Simulation summary

CaZn5 [P6/mmm]; r2SCAN+rVV10; formation energy per atom -0.26 eV atom⁻¹; vs experimental value: formation enthalpy -138.1 kJ/mol, or -0.2386 eV/atom (ξ)
Ag2ZnSnTe4 [I-42m]; r2SCAN+rVV10; formation energy per atom -0.22 eV atom⁻¹
Cl₃Li₇O₂ [I4/mmm]; r2SCAN; formation energy per atom -2.01 eV atom⁻¹
Hg₂Mo₂O₇ [P-1]; HSE06; formation energy per atom -1.48 eV atom⁻¹
pyrochlore F₆Hg₂Ni₂S; r2SCAN; formation energy per atom -1.78 eV atom⁻¹
NbRuB [Pmma]; r2SCAN+rVV10; formation energy per atom -0.63 eV atom⁻¹
Cu₃Th [Pmmn]; r2SCAN; formation energy per atom -0.05 eV atom⁻¹
PbBiSe2F [P4/nmm]; r2SCAN+rVV10; formation energy per atom -1.11 eV atom⁻¹